Q: What does rev-vdW-DF2 give for the band of the symmetric Hf-O stretch of OH bonded to two Hf (2 modes per cell) at the reacting site after the step O-H* + HfCl4 → O-HfCl3* + HCl on amorphous HfO2 surface with 6.7 OH groups per nm² (1.2 nm² supercell) (remark: one small patch, and a learned potential made the glass; the product may have lower forms)?
A: The mean length of the stretching bonds is 2.142 Å.

Task: estimate the r2SCAN+rVV10 on r2SCAN geometries result for an interstitial Ni in porous organosilicate glass (SiCOH) (methyl:Si ratio 2:3) (q = -1 e, Fermi level in mid-gap, arithmetic mean over the global-minimum sites of the cells) (remark: not checked against measurements; the glass is a bond-switching model).
Answer: solution energy (against bulk Ni) 5.11 eV and solution energy (against a free Ni atom) 0.26 eV

Q: What does PBEsol on r2SCAN geometries give for Be impurity in gold dialuminide (space group Fm-3m) (chemical-potential range limited by precipitation of the pure elements or by vacancies forming spontaneously, without other compounds as competing phases) (remark: the same calculation in r2SCAN missed its lab check)?
A: The equilibrium activation energy of diffusion by Al vacancies, from its most stable site (Au-rich) is 2.35 eV and the equilibrium activation energy of diffusion by Al vacancies, from its most stable site (Al-rich) is 3.54 eV.

Task: estimate the r²SCAN result for a Ga atom (bonded to 6 O; to 5 O without the defect; 2.58 Å from the defect) at interstitial H (charge -1; as a hydroxyl; nearest metals Ga at 2.4 Å, Ga at 2.4 Å, Ga at 2.6 Å, Ga at 2.6 Å and Ga at 2.6 Å) in Ga2O3 (amorphous) (remark: not checked against measurements; a learned potential made the glass; metals trap two of the electrons; includes a lasting rearrangement of the glass; without the cell's charged background, about 0.2 eV higher per unit of positive charge; with the core hole its sign may differ).
Answer: initial-state Ga 1s binding-energy shift (relative to its element's mean in the defect-free film) -0.33 eV and initial-state Ga 1s binding-energy shift (relative to the same atom without the defect) 0.01 eV

Task: estimate the r²SCAN result for Ge migration by the vacancy mechanism in NbC (space group Fm-3m) (on C's site, paired with a vacancy of C) (remark: not checked against measurements).
Answer: solute-vacancy binding energy (positive if they attract) -0.03 eV

Q: What does r2SCAN with a full core hole give for an O atom (of a hydroxyl; neighbours Ga at 1.87 Å (which has 5 O), In at 2.18 Å (6 O); H at 0.984 Å; 0.98 Å from the defect) at interstitial H (charge +1; as a hydroxyl; nearest metals Ga at 2.5 Å, Ga at 2.6 Å, In at 2.7 Å, Ga at 2.7 Å and In at 2.9 Å) in amorphous In-Ga oxide (In:Ga = 1:2) (1 eV broadening, energy scale calibrated to ZnO's measured peak) (remark: such values missed their lab check; a learned potential made the glass; includes a lasting rearrangement of the glass)?
A: The onset of the O K-edge absorption (where the cross-section reaches 0.25 Mb) is 533.51 eV, the centroid of the O K-edge absorption (over 528 to 548 eV) is 539.94 eV, the peak energy of the O K-edge absorption (1st of 4 peaks) is 534.6 eV, the peak energy of the O K-edge absorption (2nd of 4 peaks) is 536.6 eV, the peak energy of the O K-edge absorption (3rd of 4 peaks) is 539.6 eV and the peak energy of the O K-edge absorption (4th of 4 peaks) is 543.7 eV.

Q: What does r²SCAN give for an N vacancy near the interface of Al2O3 on Al0.25Ga0.75N(0001) (1.5 Å into the Al0.25Ga0.75N from interface 1, the Ga face, (0001), of Al0.25Ga0.75N against Al2O3) (remark: one site in one model; a metastable level in HSE06; the defect moves or rebonds away from this site; includes a wider rearrangement of the stack; a lower state of another sort isn't counted; an unsure charge correction; the same calculation in HSE06 missed its lab check)?
A: The transition level above valence band of Al0.25Ga0.75N (+3/+2) is 1.60 eV.

Task: estimate the HSE06 on r2SCAN geometries result for an O atom (bonded to 2 In and 1 Ga; 2.80 Å from the defect) at an O vacancy holding two H (charge +2; as one H on metal and a hydroxyl; the missing O was bonded to 2 In and 2 Zn; nearest metals In at 2.1 Å, In at 2.2 Å, Zn at 2.6 Å, Zn at 3.1 Å and Zn at 3.2 Å) in amorphous indium gallium zinc oxide with an atomic ratio of In:Ga:Zn = 2:1:3 (remark: such values missed their lab check; a learned potential made the glass).
Answer: quadrupole coupling C_Q of ¹⁷O 3.90 MHz

Task: estimate the r²SCAN result for an O atom (bonded to 4 In at 2.08 to 2.25 Å) in amorphous In-Ga oxide (In:Ga = 2:1) (defect-free, quenched sample 4) (remark: such values missed their lab check; a learned potential made the glass).
Answer: quadrupole coupling C_Q of ¹⁷O -1.41 MHz and field-gradient asymmetry η 0.48

Q: What does rev-vdW-DF2 give for the elementary step Rh(hfac)* + H* → Rh* + Hhfac* on the Rh(100) surface (Hhfac: hexafluoroacetylacetone (enol), hfac: hexafluoroacetylacetonate) (remark: this method missed its lab check; a bond is so stretched that an adsorbate may be little more than its pieces)?
A: The activation barrier from the separately adsorbed reactants is 1.19 eV.

Task: estimate the TASK result for P_Ge in the vicinity of the GeO2/Ge(001) interface (at a depth of 3.6 Å in the Ge from interface 1) (remark: one site in one model; a metastable level in HSE06; the same calculation in HSE06 missed its lab check).
Answer: transition level above valence band of Ge (+1/0) 0.51 eV and transition level above valence band of Ge (0/-1) 0.32 eV

Q: What does LAK on r2SCAN geometries give for an In atom (bonded to 5 O; 3.93 Å from the defect) at interstitial H (charge -1; as a hydroxyl; nearest metals In at 2.4 Å, In at 2.6 Å, Zn at 2.7 Å, Zn at 2.7 Å and In at 2.8 Å) in amorphous In-Zn oxide (In:Zn = 2:1) (remark: such values missed their lab check, which had only other elements; a learned potential made the glass; it may ionize in a larger cell; metals trap two of the electrons, and in HSE06 such forms are almost never as stable as charge +1)?
A: The quadrupole coupling C_Q of ¹¹⁵In is 185 MHz.

Q: What does r2SCAN+rVV10 give for ZrO2 in space group Pca2₁ (No. 29) (0% biaxially strained (101) film, homogeneous polarization reversal by polar/spacer layer interchange)?
A: The mean travel of the anions relative to the cations is 0.577 Å and the effective charge of an anion over its travel is -1.97 e.

Task: estimate the r2SCAN on HSE06 geometries result for a complex of substitutional Al on the B site and B on the N site (Al_B–B_N) in h-boron nitride (space group P63/mmc) (at the measured lattice, charge +3, spin 1/2, about Cs symmetry, nucleus: B with 3 N at 1.43 to 1.55 Å, 2.47 Å from the atom with the most spin) (remark: in a test radical the isotropic part was over 25% off the all-electron value).
Answer: isotropic ¹¹B hyperfine coupling a 14.1 MHz and axial ¹¹B hyperfine coupling b (A∥ = a + 2b) -0.94 MHz

Q: What does r2SCAN+rVV10//rev-vdW-DF2 give for CH3 adsorbed on Al/Sc-terminated Al3Sc(111) precovered with 8.6 CH3 per nm² (1.16 nm² surface supercell) (remark: the same calculation in rev-vdW-DF2 missed its lab check on clean surfaces)?
A: The adsorption energy (negative if bound) is -1.39 eV and the change in adsorption energy from the clean surface (positive if weaker) is 0.68 eV.

Q: What does LC-ωPBE-D3(BJ)/SMD//B3LYP-D4 give for the aqueous oxidation of the Si-H bond of Si(CH3)3-H (a cluster model of hydrogen-rich SiC or SiCO) by peracetic acid (one-step oxidation, [etchant] = 1 M, 3 extra explicit H2O) (remark: this method missed its lab check; B3LYP-D4 and ωB97M-V disagree, so the saddle may be misplaced)?
A: The Gibbs energy barrier at 25 °C (largest rise from the reactants or any minimum reached first) is 146.7 kJ/mol and the log10 of the Eyring rate per bond in s⁻¹ (25 °C, 1 mol/L of etchant) is -12.9.

Q: What does HISS give for B on Si's site next to a vacancy of Si in zinc-blende SiGe (space group F-43m) (an ordered alloy, net spin 2 μB at charge -1 and 1 μB at charge -2) (remark: the spin is unsure; the pair isn't bound at some charges; such values missed their lab check)?
A: The emission width at 0 K (electron capture at charge -1) is 0.04 eV and the emission width at 0 K (hole capture at charge -2) is 0.12 eV.

Task: estimate the dielectric-dependent r2SCAN hybrid on r2SCAN geometries result for Ni_Si at the perfect screw dislocation in elemental silicon (space group Fd-3m) (Burgers vector 1/2⟨110⟩, line along ⟨110⟩, core structure: glide set, reconstructed with a double period, one defect per 15.4 Å of line) (remark: the same calculation in r2SCAN missed its lab check).
Answer: binding energy to the dislocation (positive if they attract, Fermi level at mid-gap, charge 0 at the core and -1 in the bulk) 1.55 eV

Q: What does RPBE give for ZnS (space group P63mc) (wurtzite structure, in tension along [0001], other stresses relaxed) (remark: not checked against measurements)?
A: The engineering tensile strain at the peak stress is 11 %.

Task: estimate the ωB97M-V/C-PCM//B3LYP-D4 result for Si(OH)3-OH(aq) hydrolysis via Si–O scission (model with 2 extra explicit waters, reacting associatively in pure water) (remark: this method missed its lab check).
Answer: Gibbs energy barrier at 25 °C (largest rise from the reactants or any minimum reached first) 105.4 kJ/mol and log10 of the Eyring rate per bond in s⁻¹ (25 °C, in pure water) -5.7

Q: What does RPBE ΔSCF on r2SCAN+rVV10 geometries give for a Cl atom (bonded to 3 Ta of the surface; one of 2 alike) of reacted SiH2Cl2 (split into SiH (on Ta), H (on Ta) and 2 × Cl (on Ta)) on clean Ta(110) (surface concentration Γ = 0.81 nm⁻²) (remark: its lab check passed, but had no case like this; other products may be lower)?
A: The core-level Cl 2p3/2 binding energy (from the Fermi level, calibrated to one measured line) is 199.52 eV.

Q: What does transition-state theory on ωB97M-V//r2SCAN+rVV10 give for the reaction H2S → SH* + H* (dissociative adsorption) on bare GaAs(110) (1.35 nm² cell) (remark: r2SCAN+rVV10 missed its lab check on barriers)?
A: The log10 of the rate of crossing the barrier in s⁻¹ (from the gas at 1 Torr, per free site, 100 °C) is -3.5, the log10 of the rate of crossing the barrier in s⁻¹ (from the gas at 1 Torr, per free site, 200 °C) is -2.3, the log10 of the rate of crossing the barrier in s⁻¹ (from the gas at 1 Torr, per free site, 300 °C) is -1.5, the log10 of the rate of crossing the barrier in s⁻¹ (from the gas at 1 Torr, per free site, 400 °C) is -1.0, the log10 of the rate constant of crossing the barrier in s⁻¹ (from the adsorbed state, 100 °C) is -2.1 and the log10 of the rate constant of crossing the barrier in s⁻¹ (from the adsorbed state, 200 °C) is 1.0.

Task: estimate the r²SCAN result for ZnCu (space group Pm-3m) (pure shear stress on the (110) plane in the [1-11] direction).
Answer: strain normal to the plane (at 7% shear strain) 0.8 %

Q: What does PBEsol on r2SCAN geometries give for Mg migration by the vacancy mechanism in MoC (space group P-6m2) (on Mo's site, paired with a vacancy of Mo) (remark: not checked against measurements; activation energies built on it missed their lab check)?
A: The migration barrier (within the (001) plane) is 3.04 eV, the upper bound on the migration barrier (in all three dimensions) is 3.47 eV and the top of the highest hop in which the guest moves (above the lowest guest-vacancy pair) is 1.19 eV.

Task: estimate the ωB97M-V with measured sublimation enthalpies result for the reaction Co(iPr-amd)2(g) + Si2H6(g) → Co(s) + 2 SiH3N(C(CH3)(NCH(CH3)2))(CH(CH3)2)(g) (iPr-amd: N,N'-diisopropylacetamidinate) (remark: this method missed its lab check).
Answer: reaction enthalpy at 298 K -2.03 eV

Task: estimate the rev-vdW-DF2 result for ZrCl4 adsorbed on bare IrO2(110) (coverage 0.83 per nm², intact) (remark: the same calculation in r2SCAN+rVV10 missed its lab check; partly dissociated, with a bond stretched by over 18%; the thin slab distorts; at best metastable, as a reacted form is lower in r2SCAN+rVV10).
Answer: adsorption energy (negative if bound) -3.99 eV

Q: What does HSE06-D3(BJ)//r2SCAN+rVV10 with a ωB97M-V cluster correction give for the reaction O-WF3(OH)2* + H2O → O-WF2(OH)3* + HF (co-reactant's ligand exchange; following O-H* + WF6 → O-WF5* + HF and then O-WF5* + H2O → O-WF4(OH)* + HF and then O-WF4(OH)* + H2O → O-WF3(OH)2* + HF; the grafted W is bonded to one O of the surface) on α-cristobalite SiO2(101) at a hydroxyl coverage of 4.9 nm⁻² (one OH per silanol Si) (1.63 nm² surface cell) (remark: not checked against measurements)?
A: The adsorption energy before reaction (negative if bound) is -0.82 eV, the reaction energy (from the separated reactants to the separated products) is 0.41 eV, the reaction energy (from the separated reactants to the adsorbed products, before desorption) is -0.10 eV and the desorption energy of the gaseous product is 0.50 eV.

Q: What does binary-encounter-Bethe (BEB) theory on Hartree-Fock orbitals with an ωB97M-V threshold give for gaseous Mg(OiPr)2 (name: diisopropoxomagnesium) (remark: not checked against measurements)?
A: The electron-impact ionization rate coefficient (Maxwellian electrons, kT = 2 eV) is 4.6e-16 m³/s, the electron-impact ionization rate coefficient (Maxwellian electrons, kT = 3 eV) is 3.8e-15 m³/s, the electron-impact ionization rate coefficient (Maxwellian electrons, kT = 5 eV) is 2.6e-14 m³/s and the electron-impact ionization rate coefficient (Maxwellian electrons, kT = 10 eV) is 1.4e-13 m³/s.

Task: estimate the HSE06 ΔSCF on HSE06+D3(BJ) geometries result for an Al atom (bonded to 4 O at 1.71 to 1.89 Å; 1.7 Å from the defect's centre; 2.0 Å into the amorphous Al2O3 from the interface) at an O dangling bond (backed by two Al) (charge -1; 1.3 Å into the amorphous Al2O3 from the interface) in a stack of amorphous Al2O3 on monolayer WSe2 (remark: atoms' shifts narrowly missed their lab check; one small model of the interface; the frozen core made Al's shifts 12% off in test molecules).
Answer: core-level Al 2p binding-energy shift (relative to the mean line inside the amorphous Al2O3 without the defect) -0.68 eV

Task: estimate the ωB97M-V/SMD//B3LYP-D4 with no outer waters result for Y(H2PO4)2(H2O)6⁺ (aq) (square antiprismatic, singlet, ligand bound by 2 phosphoryl O, protonated at phosphoryl O ×4; ligand, in any protonation state: phosphate).
Answer: intrinsic atomic orbital charge on Y 1.43 e, mean intrinsic atomic orbital charge per H2PO4 ligand -0.66 e, mean intrinsic atomic orbital charge per water ligand 0.15 e and intrinsic atomic orbital charge on the most positive H 0.440 e

Task: estimate the r2SCAN+rVV10 result for the Ag(001)/P4mm-PbTiO3(001)/Ag(001) junction in short circuit (thickness 16 cation planes, TiO2 at the lower interface and PbO at the upper, fcc Ag at the film's in-plane lattice constant, abrupt interfaces, one domain, P↑ pointing at the top interface, planes counted from the bottom, the interface P points away from) (remark: not checked against measurements; the electrode is strained by up to 5.0%).
Answer: mean cation Bader charge in cation plane 13 2.30 e, mean cation Bader charge in cation plane 14 1.43 e, mean cation Bader charge in cation plane 15 2.29 e and mean cation Bader charge in cation plane 16 1.09 e

Q: What does PBEsol on HSE06 geometries give for an O vacancy (charge 0; 2.0 Å into the amorphous SiO2 from the interface; nearest its centre are Si at 1.4 Å, Si at 1.6 Å and O at 2.1 Å) in a stack of SiO2/4H-SiC(11-20) stack (remark: atoms' shifts narrowly missed their lab check; one small model of the interface)?
A: The initial-state C 1s binding-energy shift caused by the defect (one atom 3.7 Å from the defect's centre) is -0.01 eV, the initial-state O 1s binding-energy shift caused by the defect (one atom 3.9 Å from the defect's centre) is -0.03 eV, the initial-state O 1s binding-energy shift caused by the defect (one atom 4.0 Å from the defect's centre) is 0.01 eV, the initial-state O 1s binding-energy shift caused by the defect (one atom 4.1 Å from the defect's centre) is 0.00 eV and the initial-state Si 2p binding-energy shift caused by the defect (one atom 4.1 Å from the defect's centre) is -0.03 eV.